* Sr2PtAuAl12 (I4/mmm): HSE06 compression modulus 78 GPa
* Hf2NbSnS8 (P2/m): r²SCAN+D3(BJ) compression modulus 39 GPa
* Na2Cu2CaBi2 (R-3m): PET-MAD-S 1.6 (machine-learned potential) compression modulus 34 GPa
* HfTi2Pt4Sb4 (Ama2): PET-OMat-S (machine-learned potential) compression modulus 114 GPa
* FeCo9Pt2 (P3m1): PBEsol compression modulus 240 GPa
* Hf2MoCd (P4/mmm), on the lattice of Hf2MoIn: MACE-MPA-0 (machine-learned potential) compression modulus 129 GPa
* AgCd2AlSe4 (I-42m): LDA compression modulus 64 GPa
* LiHfRhSn (F-43m): PBEsol compression modulus 143 GPa
* SrCdS2O8 (R-3): PBEsol compression modulus 62 GPa
* HfNb6P4 (P-6m2): MACE-MPA-0 (machine-learned potential) (remark: doubtful: the cell is unstable against strain in DFT) compression modulus 222 GPa
* MgV2S4 (Pnnm): PET-OMat-S (machine-learned potential) compression modulus 90 GPa
* Cd3Mg3S2Te4 (P3m1): r2SCAN compression modulus 44 GPa
* AgCu5 (P2/m): r2SCAN compression modulus 148 GPa
* IrSbTe (P21/c): PBEsol compression modulus 132 GPa
* Ga2AlB2P5 (R3m): PET-MAD-S 1.6 (machine-learned potential) compression modulus 106 GPa
* Sc5RuPd4 (P4/mmm): r2SCAN compression modulus 127 GPa
* CoPd3Ni4 (I4/mmm): PET-OMat-S (machine-learned potential) compression modulus 181 GPa
* PbHg3Te4 (Amm2): PET-OMat-S (machine-learned potential) compression modulus 29 GPa
* Ir7In (Fm-3m): SevenNet-0 (machine-learned potential) compression modulus 308 GPa
* Fe2Pt2PdMn2Ni (C2/m): r2SCAN compression modulus 177 GPa
* ordered Ga1.5Al1.5N2As (P3m1): MACE-MPA-0 (machine-learned potential) compression modulus 116 GPa
* ScCu2O4 (I4_1/a), on the lattice of GdCu2O4: PBEsol compression modulus 99 GPa
* Ru6Pt6CuNi3 (Fmm2): SevenNet-l3i5 (machine-learned potential) compression modulus 255 GPa
* InRuNi2C (P4/mmm): r2SCAN compression modulus 222 GPa
* LaLuCu2O4 (P-3m1): r2SCAN compression modulus 120 GPa
* MoCu3RuNi3 (Aem2): SevenNet-0 (machine-learned potential) compression modulus 199 GPa
* NbMoCdC (P-3m1): PBEsol compression modulus 172 GPa
* ZnNiPd6 (P4/mmm): MACE-MPA-0 (machine-learned potential) compression modulus 151 GPa
* Ba2Pt2Pd2Sb3 (I-4m2): r2SCAN compression modulus 81 GPa
* rock-salt ThN (Fm-3m): rVV10 compression modulus 173 GPa; vs experiment: bulk modulus 175 GPa (NaCl-type, synchrotron XRD)
* SrPd2Si2 (P4/nmm): MACE-MPA-0 (machine-learned potential) compression modulus 89 GPa
* RbBeP (P6_3/mmc): r2SCAN compression modulus 47 GPa